Q: What does r2SCAN+U+rVV10 give for K3Mn2I8 (R-3m)?
A: The distance between the nearest manganese and iodine atoms is 2.64 Å and the distance between the nearest potassium and iodine atoms is 3.34 Å.

Q: What does DFT-r2SCAN give for SrTiNiAs2 (I-4m2)?
A: The distance between the nearest nickel and arsenic atoms is 2.46 Å, the distance between the nearest titanium and arsenic atoms is 2.46 Å and the distance between the nearest strontium and arsenic atoms is 3.32 Å.

Task: estimate the DFT-r2SCAN result for MgPdAu6 (Fmmm).
Answer: distance between nearest gold atoms 2.84 Å, distance between the nearest magnesium and gold atoms 2.87 Å and distance between the nearest palladium and gold atoms 2.87 Å

Task: estimate the DFT-r2SCAN result for La2YMg (Imm2).
Answer: distance between the nearest yttrium and magnesium atoms 3.24 Å and distance between the nearest lanthanum and magnesium atoms 3.40 Å

Task: estimate the r2SCAN+rVV10 result for C13H10Br2N2O (P2_12_12).
Answer: distance between the nearest hydrogen and nitrogen atoms 1.02 Å, distance between the nearest carbon and hydrogen atoms 1.08 Å, distance between the nearest carbon and oxygen atoms 1.24 Å, distance between nearest carbon atoms 1.39 Å and distance between the nearest carbon and bromine atoms 1.90 Å

Task: estimate the DFT-r2SCAN result for La2TeO5 (P2_1/c).
Answer: distance between the nearest tellurium and oxygen atoms 1.87 Å and distance between the nearest lanthanum and oxygen atoms 2.33 Å

Task: estimate the r2SCAN+U+rVV10 result for LiTl3Mn2Br9 (P-3m1).
Answer: distance between the nearest manganese and bromine atoms 2.55 Å, distance between the nearest lithium and bromine atoms 2.63 Å and distance between the nearest thallium and bromine atoms 3.55 Å

Task: estimate the DFT-r2SCAN result for Ca3Ge (P2_1/m).
Answer: distance between the nearest calcium and germanium atoms 3.03 Å

Q: What does DFT-r2SCAN give for Sr4O3F2 (C2/m)?
A: The distance between the nearest strontium and oxygen atoms is 2.45 Å and the distance between the nearest strontium and fluorine atoms is 2.49 Å.

Task: estimate the r2SCAN+rVV10 result for SrZnAsCl (R-3m).
Answer: distance between the nearest zinc and arsenic atoms 2.56 Å and distance between the nearest strontium and chlorine atoms 2.86 Å

Q: What does DFT-r2SCAN give for Ca2NiRhSb2 (Ibam)?
A: The distance between the nearest nickel and antimony atoms is 2.60 Å, the distance between the nearest rhodium and antimony atoms is 2.70 Å and the distance between the nearest calcium and rhodium atoms is 3.04 Å.

Task: estimate the DFT-r2SCAN result for BiPt3O8 (P63mc).
Answer: distance between the nearest platinum and oxygen atoms 2.00 Å and distance between the nearest bismuth and oxygen atoms 2.22 Å

Task: estimate the DFT-r2SCAN result for FeMo2Se4 (P-1).
Answer: distance between the nearest iron and selenium atoms 2.39 Å and distance between the nearest molybdenum and selenium atoms 2.50 Å

Q: What does r2SCAN+rVV10 give for Sr3SbAs2 (P-62m)?
A: The distance between nearest arsenic atoms is 2.61 Å, the distance between nearest antimony atoms is 2.84 Å and the distance between the nearest strontium and arsenic atoms is 3.12 Å.

Task: estimate the DFT-r2SCAN result for La3Rh2Ge7 (Cmmm).
Answer: distance between the nearest rhodium and germanium atoms 2.45 Å and distance between the nearest lanthanum and germanium atoms 3.10 Å

Task: estimate the DFT-r2SCAN result for Cs2LiIn3F12 (R-3m).
Answer: distance between the nearest indium and fluorine atoms 2.01 Å, distance between the nearest lithium and fluorine atoms 2.04 Å and distance between the nearest cesium and fluorine atoms 3.21 Å

Task: estimate the DFT-r2SCAN result for mertieite-II (Pd8Sb3).
Answer: distance between the nearest palladium and antimony atoms 2.61 Å

Q: What does DFT-r2SCAN give for BiCdNpO6 (P-31c)?
A: The distance between the nearest neptunium and oxygen atoms is 2.02 Å, the distance between the nearest cadmium and oxygen atoms is 2.30 Å and the distance between the nearest bismuth and oxygen atoms is 2.36 Å.

Q: What does DFT-r2SCAN give for TaNbCo2Sn2 (Pm)?
A: The distance between the nearest cobalt and tin atoms is 2.56 Å, the distance between the nearest tantalum and cobalt atoms is 2.56 Å and the distance between the nearest niobium and cobalt atoms is 2.57 Å.

Q: What does DFT-r2SCAN give for Hf3NiSb7 (Pnma)?
A: The distance between the nearest nickel and antimony atoms is 2.58 Å and the distance between the nearest hafnium and antimony atoms is 2.94 Å.

Q: What does DFT-r2SCAN give for SrNi2Ga2 (Fddd)?
A: The distance between the nearest nickel and gallium atoms is 2.35 Å and the distance between the nearest strontium and nickel atoms is 3.21 Å.

Q: What does DFT-r2SCAN give for Hf2TiNi3PdAs4 (Pm)?
A: The distance between the nearest nickel and arsenic atoms is 2.34 Å, the distance between the nearest palladium and arsenic atoms is 2.46 Å, the distance between the nearest hafnium and arsenic atoms is 2.58 Å and the distance between the nearest titanium and arsenic atoms is 2.65 Å.

Task: estimate the DFT-r2SCAN result for MoMn2Co (Fm-3m).
Answer: distance between the nearest manganese and cobalt atoms 2.55 Å and distance between the nearest molybdenum and manganese atoms 2.55 Å

Task: estimate the DFT-r2SCAN result for LaCu11Ga (C2/m).
Answer: distance between nearest copper atoms 2.41 Å, distance between the nearest copper and gallium atoms 2.41 Å and distance between the nearest lanthanum and copper atoms 3.07 Å

Q: What does DFT-r2SCAN give for GdNi5 (P6/mmm)?
A: The distance between nearest nickel atoms is 2.41 Å and the distance between the nearest gadolinium and nickel atoms is 2.81 Å.

Task: estimate the DFT-r2SCAN result for Li2CeAlH8 (P-1).
Answer: distance between the nearest aluminum and hydrogen atoms 1.69 Å, distance between the nearest lithium and hydrogen atoms 1.80 Å and distance between the nearest cerium and hydrogen atoms 2.36 Å

Task: estimate the r2SCAN+rVV10 result for Rb2KIrCl6 (P-3m1).
Answer: distance between the nearest iridium and chlorine atoms 2.37 Å, distance between the nearest potassium and chlorine atoms 3.04 Å and distance between the nearest rubidium and chlorine atoms 3.28 Å

Task: estimate the DFT-r2SCAN result for CuCrZrS4 (Cm).
Answer: distance between the nearest copper and sulfur atoms 2.20 Å, distance between the nearest chromium and sulfur atoms 2.41 Å and distance between the nearest zirconium and sulfur atoms 2.52 Å

Task: estimate the DFT-r2SCAN result for GdCo2B2 (I4/mmm).
Answer: distance between the nearest cobalt and boron atoms 1.98 Å and distance between the nearest gadolinium and boron atoms 2.92 Å

Q: What does DFT-r2SCAN give for Cm2Sn2O7 (Fd-3m)?
A: The distance between the nearest tin and oxygen atoms is 2.07 Å and the Cm–O nearest-neighbor distance is 2.29 Å.

Task: estimate the r2SCAN+rVV10 result for KLaGeSe4 (P2_1).
Answer: distance between the nearest germanium and selenium atoms 2.32 Å, distance between the nearest lanthanum and selenium atoms 3.03 Å and distance between the nearest potassium and selenium atoms 3.34 Å

Task: estimate the DFT-r2SCAN result for orthorhombic silver(I) chromate.
Answer: distance between the nearest chromium and oxygen atoms 1.65 Å and distance between the nearest silver and oxygen atoms 2.27 Å